DFT results

NH3 in P212121; BSE on r²SCAN; X-ray linear dichroism (XLD) at the nitrogen K edge: 2.44 Mb; BSE depth of the lowest-energy N K-edge XAS peak below the CBM: 0.7 eV
SrNH in Pnma; BSE on r²SCAN; X-ray linear dichroism (XLD) at the nitrogen K edge: 1.92 Mb; BSE depth of the lowest-energy N K-edge XAS peak below the CBM: -0.5 eV
orthorhombic ZnSiN2 in Pna21; BSE on r²SCAN; X-ray linear dichroism (XLD) at the nitrogen K edge: 1.35 Mb; BSE depth of the lowest-energy N K-edge XAS peak below the CBM: -1.0 eV
NOF in P212121; BSE on r²SCAN; X-ray linear dichroism (XLD) at the nitrogen K edge: 13.84 Mb; BSE depth of the lowest-energy N K-edge XAS peak below the CBM: 8.4 eV
NOCl in P21/c; BSE on r²SCAN; X-ray linear dichroism (XLD) at the nitrogen K edge: 14.81 Mb; BSE depth of the lowest-energy N K-edge XAS peak below the CBM: 4.6 eV
ZnN2H4Te in P21; BSE on r²SCAN; X-ray linear dichroism (XLD) at the nitrogen K edge: 6.10 Mb; BSE depth of the lowest-energy N K-edge XAS peak below the CBM: 1.0 eV
In3AlN4 in Cm; BSE on r²SCAN; X-ray linear dichroism (XLD) at the nitrogen K edge: 2.96 Mb; BSE depth of the lowest-energy N K-edge XAS peak below the CBM: -2.1 eV
Si(CN2)2 in Pn-3m; BSE on r²SCAN; X-ray linear dichroism (XLD) at the nitrogen K edge: 0.00 Mb; BSE depth of the lowest-energy N K-edge XAS peak below the CBM: 3.6 eV
Ca2(CN2)F2 in P-3m1; BSE on r²SCAN; X-ray linear dichroism (XLD) at the nitrogen K edge: 7.21 Mb; BSE depth of the lowest-energy N K-edge XAS peak below the CBM: 2.6 eV
anti-bixbyite Mg3N2; BSE on r²SCAN; X-ray linear dichroism (XLD) at the nitrogen K edge: 0.00 Mb; BSE depth of the lowest-energy N K-edge XAS peak below the CBM: -1.0 eV
β-Si3N4; BSE on r²SCAN; X-ray linear dichroism (XLD) at the nitrogen K edge: 2.14 Mb; BSE depth of the lowest-energy N K-edge XAS peak below the CBM: -0.2 eV
BaWN3 in P21/c; BSE on r²SCAN; X-ray linear dichroism (XLD) at the nitrogen K edge: 2.18 Mb; BSE depth of the lowest-energy N K-edge XAS peak below the CBM: 0.0 eV
Ga2AlN3 in Imm2; BSE on r²SCAN; X-ray linear dichroism (XLD) at the nitrogen K edge: 1.31 Mb; BSE depth of the lowest-energy N K-edge XAS peak below the CBM: -1.3 eV
CdCN2 in R-3m; BSE on r²SCAN; X-ray linear dichroism (XLD) at the nitrogen K edge: 3.28 Mb; BSE depth of the lowest-energy N K-edge XAS peak below the CBM: 0.9 eV